Calculated properties

At the LDA level, Mo4ZrN5 in Immm shows a V/N of 10 Å3/atom. At the PBEsol level, trigonal C5PtSi5Sn in P3m1 shows a V/N of 12 Å3/atom.